Crystal & Symmetry & Functional & Result \\
\hline
Ga$_3$Sn(BO$_3$)$_4$ & R32 & r²SCAN & C$_{11}$ 381 GPa; C$_{12}$ 185 GPa; C$_{13}$ 104 GPa; C$_{33}$ 239 GPa; C$_{44}$ 57.8 GPa; C$_{14}$ 12.7 GPa \\
CaIrAl$_2$ & Cmcm & r²SCAN & C$_{44}$ 35.5 GPa; C$_{55}$ 73.9 GPa; C$_{66}$ 30.7 GPa \\
Sr$_8$Sb$_5$Te & I-4 & r²SCAN+rVV10 & C$_{16}$ -1.4 GPa \\
Ag$_2$AlSbTe$_4$ & I-4 & HSE06 & calculated E$_{gap}$ 1.1 eV \\
HfTiFeIr & F-43m & r²SCAN & 5d orbital population per Hf atom (occupied states) 3.1; mean energy of the filled hafnium 5d states measured from the Fermi level -3.08 eV; 3d orbital population per Ti atom (occupied states) 2.8; mean energy of the filled titanium 3d states measured from the Fermi level -2.41 eV; 3d orbital population per Fe atom (occupied states) 6.9; mean energy of the filled iron 3d states measured from the Fermi level -1.87 eV \\
Mg$_3$Hf$_2$ & R-3m & r²SCAN & reflectance trough wavelength 410 nm; R at the reflectance dip 61 % \\
YZn$_3$Sb$_3$ & P6$_3$/mmc & r²SCAN+rVV10 & average Bader volume of Y 17.1 Å^3; average Bader volume of Zn 18.1 Å^3; average Bader volume of Sb 36.5 Å^3 \\
BaMgHgCl$_6$ & P312 & HSE06 & calculated E$_{gap}$ 4.2 eV \\
Ca$_2$MgZn$_3$ & P6$_3$/mmc & r²SCAN & abs. cross section per particle volume (small sphere in water, 400–700 nm) 29 μm²/μm³; abs. cross section per particle volume (small sphere in water, 700–1350 nm) 2.9 μm²/μm³ \\
GaRhTaO6 & P42nm & r²SCAN & electric field gradient (EFG) V$_{zz}$ at gallium nuclei 2.46 ×10²¹ V/m²; electric field gradient asymmetry η at the gallium nucleus 0.42; unsigned quadrupole coupling constant (QCC) of Ga 10.2 MHz; highest pure quadrupole resonance frequency of gallium 5.23 MHz; electric field gradient (EFG) V$_{zz}$ at rhodium nuclei -14.9 ×10²¹ V/m²; electric field gradient asymmetry η at the rhodium nucleus 0.27 \\
Ba$_2$LaHfO$_6$ & C2/m & r²SCAN & plasma frequency 1.78 eV; rms electron group velocity at E$_F$ 1.78 ×10⁵ m/s; bulk resistivity × electron mean free path 30.0 ×10⁻¹⁶ Ω m²; smallest intraband plasma frequency 1.62 eV; maximum plasma energy ħω_p 1.96 eV; ρ$_{0λ}$ along the best axis 25.8 ×10⁻¹⁶ Ω m² \\
Pr(NO$_3$)$_3$·6H$_2$O & P-1 & r²SCAN+rVV10 & nearest-neighbour H–O distance 0.97 Å; nearest-neighbour N–O distance 1.22 Å; nearest-neighbour Pr–O distance 2.43 Å \\